Task: estimate the r2SCAN+U result for SrMg14FeO16 (Pmmm).
Answer: root-mean-square displacement of strontium atoms along a at 298 K 0.050 angstrom, u_rms(Sr) along b at 298 K 0.068 angstrom, root-mean-square displacement of strontium along the c axis at 298 K 0.080 angstrom, root-mean-square displacement of magnesium atoms along a at 298 K 0.073 angstrom, u_rms(Mg) along b at 298 K 0.069 angstrom and root-mean-square displacement of magnesium along the c axis at 298 K 0.070 angstrom

Q: What does r2SCAN+rVV10 give for CaIn2P2 (R-3m) (T/K = 300)?
A: The cubic anharmonic force as a percentage of the harmonic force at classical thermal displacements is 20, the percentage contribution of four-phonon processes to the scattering of heat-carrying phonons is 5 and the tunnelling contribution as a percentage of thermal conductivity is 1.

Q: What does r2SCAN+U give for KFeCl3 (Pnma)?
A: The root-mean-square displacement of chlorine atoms along a at 298 K is 0.133 angstrom, the u_rms(Cl) along b at 298 K is 0.125 angstrom and the root-mean-square displacement of chlorine along the c axis at 298 K is 0.126 angstrom.

Task: estimate the r²SCAN result for hexagonal Gd2O3 (P-3m1) (at 300 K).
Answer: median phonon MFP for thermal transport 12 nm, κ-weighted median phonon speed 3.0 km s⁻¹ and median lifetime of the phonons responsible for heat conduction 4.6 ps

Task: estimate the r²SCAN result for CsYMo2O8 (P2/c).
Answer: electron Fröhlich coupling constant 7.17, Frohlich coupling strength for holes 7.59 and average LO phonon energy 40 meV

Task: estimate the r²SCAN result for BaSc2(P2O7)2 (P-1).
Answer: average self-force constant of Ba 63 N/m, average self-force constant of Sc 278 N/m, average self-force constant of P 1028 N/m and average self-force constant of O 363 N/m

Q: What does HSE06 + spin-orbit coupling give for electrons in BaMgF4 (Cmc21)?
A: The highest power factor normalised by the relaxation time at room temperature is 3.0 ×10¹⁰ W/(m K² s), the highest power factor normalised by the relaxation time at 600 K is 8.4 ×10¹⁰ W/(m K² s) and the highest power factor normalised by the relaxation time at 900 K is 15 ×10¹⁰ W/(m K² s).

Q: What does r2SCAN+rVV10 and HSE06 give for CuAsF5 (C2/c)?
A: The maximum polar-mode LO frequency ω_LO is 688 cm-1.